First-principles data

scandium diffusion in the Ru lattice / DFT (r2SCAN) (remark: this method missed its lab check) / E(substitutional Sc) − E(most stable Sc state there): 0.00 eV / energy of the Sc–vacancy pair on the Ru lattice sites above the Sc ground-state configuration there: 2.48 eV